Task: estimate the DFT (PBEsol) result for delafossite AgInO2 (R-3m) (-3% biaxial strain in the (11-20) plane).
Answer: effective mass of electrons 0.35 m_0

Q: What does r2SCAN meta-GGA give for wolframite InNbO$_{4}$ (-2% biaxial strain in the (001) plane) (remark: doubtful)?
A: The effective mass of electrons is 1.29 m_0.